TlAu2Sb (No. 123); SevenNet-l3i5 (machine-learned potential); volume 25.3 A^3/atom
SrTa2V2O11 (No. 8); HSE06+BSE; Eb (lowest direct exciton) 1.078 eV; lowest bright exciton energy 3.385 eV; refractive index at 589 nm including excitonic effects 2.175
ordered Ge0.5Sn0.5SSe (No. 8); HSE06+D3(BJ) (remark: doubtful); harmonic average of the effective mass of holes over crystal directions 0.514 m0
W2Pt4Ni3 (C2/m), -1.2% uniaxial strain along [100]; HISS; electronic DOS in a window of about ±0.2 eV centered on the Fermi energy 0.334 states/eV per atom
TaMoCo (No. 107); DFT-r2SCAN; electronic DOS in a window of about ±0.2 eV centered on the Fermi energy 0.682 states/eV per atom; Fermi velocity averaged over the Fermi surface 3.547 10⁵ m/s; degree of spin polarisation around EF 28.96 %; max. atomic spin moment ms 1.813 μ_B
Pt7Pd2 (No. 162); PET-OMat-S (machine-learned potential); bulk modulus B0 227 GPa
ordered SrMgZn0.5Hg1.5Si2 (No. 8); vdW-DF3-opt1; electronic DOS in a window of about ±0.4 eV centered on the Fermi energy 0.213 states/eV per atom
ordered Ta0.75Nb0.25Al3 (No. 229); rev-vdW-DF2; R(589 nm) 50.95 %; refractive index n (λ = 589 nm) 1.867; optical constant k at λ = 589 nm 2.647; refractive index n (λ = 193 nm) 1.339; optical constant k at λ = 193 nm 2.985
Ge2H2Cl4 (No. 14); TASK; calculated electronic band gap 5.33 eV
Mn2Ni2PdCu (No. 107); DFT-PBEsol; formation energy per atom 0.00 eV atom⁻¹
Sc2MnTeO8 (No. 65), ferromagnetic (010) planes stacked antiferromagnetically; TPSSh; strong-absorption edge at α = 10 × 10⁴ cm⁻¹ 3.222 eV; R(589 nm) 16.18 %; refractive index n (λ = 589 nm) 2.346; optical constant k at λ = 589 nm 0.000; refractive index n (λ = 193 nm) 1.970; optical constant k at λ = 193 nm 0.851
thiourea (CH4N2S) (Pnma); r²SCAN+D3(BJ); average electron effective mass 1.45 m0